r2SCAN predicts that CdAl4Sb4S in R3m has a mean atomic volume of 29 Å³ per atom.